{"formula": "Be2NiCo", "sg": "#26", "case": "(010)-oriented surface", "xc": "r2SCAN", "surface energy [J/m2]": 2.64}
{"formula": "InMg2LiSb4", "sg": "#7", "case": "(001)-oriented surface", "xc": "r2SCAN", "surface energy [J/m2]": 0.39}
{"formula": "NbTi", "sg": "#65", "case": "(010)-oriented surface", "xc": "r2SCAN", "surface energy [J/m2]": 2.00}
{"formula": "VRu2Si", "sg": "#123", "case": "(111)-oriented surface", "xc": "r2SCAN", "surface energy [J/m2]": 2.42}
{"formula": "Ta4Sr3KO12", "sg": "#187", "case": "(11-21)-oriented surface", "xc": "r2SCAN", "surface energy [J/m2]": 0.80}
{"formula": "Al2BeS4", "sg": "#227", "case": "(111)-oriented surface", "xc": "r2SCAN", "surface energy [J/m2]": 0.61}
{"formula": "Mn3Ni2Zn", "sg": "P-3m1", "case": "(0001) surface", "xc": "r2SCAN", "surface energy [J/m2]": 1.71}
{"formula": "MnZnS2", "sg": "#122", "case": "(111)-oriented surface", "xc": "r2SCAN", "remark": "may be polar", "surface energy [J/m2]": 0.88}
{"formula": "ordered RbBr0.5Cl2.5", "sg": "#31", "case": "(102)-oriented surface", "xc": "r2SCAN+rVV10", "surface energy [J/m2]": 0.25}
{"formula": "Be2PdRh", "sg": "#225", "case": "(110)-oriented surface", "xc": "PBEsol", "surface energy [J/m2]": 2.47}
{"formula": "orthorhombic perovskite ZrBaS3", "case": "(101)-oriented surface", "xc": "r2SCAN+rVV10", "remark": "may be polar", "surface energy [J/m2]": 0.75}
{"formula": "Al6Zn8Cu3Ca2", "sg": "#166", "case": "(11-20)-oriented surface", "xc": "PBEsol", "surface energy [J/m2]": 1.15}
{"formula": "GaInZnGeAs4", "sg": "#82", "case": "(121)-oriented surface", "xc": "r2SCAN", "surface energy [J/m2]": 0.71}
{"formula": "AuSbTe4", "sg": "#164", "case": "(0001)-oriented surface", "xc": "r2SCAN+D4", "surface energy [J/m2]": 0.17}
{"formula": "BaAs2O6", "sg": "P63/mcm", "case": "(10-11) surface", "xc": "r2SCAN", "surface energy [J/m2]": 0.68}
{"formula": "HfGaSb", "sg": "Fdd2", "case": "(113) surface", "xc": "r2SCAN+rVV10", "surface energy [J/m2]": 1.35}
{"formula": "Y3GaTe6", "sg": "Cmc21", "case": "(021) surface", "xc": "r2SCAN", "surface energy [J/m2]": 0.37}
{"formula": "NiCoZr2GeSb", "sg": "#160", "case": "(11-20)-oriented surface, spin polarisation off", "xc": "r2SCAN", "surface energy [J/m2]": 2.05}
{"formula": "Y6N5", "sg": "C2/m", "case": "(021) surface", "xc": "r2SCAN", "surface energy [J/m2]": 1.51}
{"formula": "ZnNiErSi2", "sg": "#129", "case": "(110)-oriented surface, spin polarisation off", "xc": "r2SCAN", "surface energy [J/m2]": 1.54}
{"formula": "AlBa3O4F", "sg": "#62", "case": "(010)-oriented surface", "xc": "r2SCAN", "surface energy [J/m2]": 0.62}
{"formula": "Sc3InO2", "sg": "Pmmn", "case": "(101) surface", "xc": "r2SCAN", "surface energy [J/m2]": 0.98}
{"formula": "Sr3Ge2O7", "sg": "#139", "case": "(001)-oriented surface", "xc": "r2SCAN", "surface energy [J/m2]": 0.66}
{"formula": "SrLaAlO4", "sg": "P21/c", "case": "(012) surface", "xc": "r2SCAN", "surface energy [J/m2]": 1.17}
{"formula": "CaRb4P", "sg": "#164", "case": "(0001)-oriented surface", "xc": "r2SCAN", "surface energy [J/m2]": 0.03}
{"formula": "Li2BeSnTe4", "sg": "I-42m", "case": "(213) surface", "xc": "r2SCAN+rVV10", "surface energy [J/m2]": 0.48}
{"formula": "ordered CdIn3SnAs0.5P4.5", "sg": "#5", "case": "(100)-oriented surface", "xc": "r2SCAN+rVV10", "surface energy [J/m2]": 0.85}
{"formula": "AlCa2GeO6", "sg": "#225", "case": "(100)-oriented surface", "xc": "r2SCAN+rVV10", "surface energy [J/m2]": 1.48}
{"formula": "AlTl2Ge3SiBO12", "sg": "#82", "case": "(100)-oriented surface", "xc": "r2SCAN", "surface energy [J/m2]": 0.72}
{"formula": "WAl6O12", "sg": "#148", "case": "(11-26)-oriented surface", "xc": "r2SCAN", "surface energy [J/m2]": 1.66}
{"formula": "AlBe4Pt", "sg": "#186", "case": "(10-11)-oriented surface", "xc": "r2SCAN", "surface energy [J/m2]": 1.55}
{"formula": "CuHfSi2", "sg": "#129", "case": "(112)-oriented surface", "xc": "PBEsol", "surface energy [J/m2]": 1.95}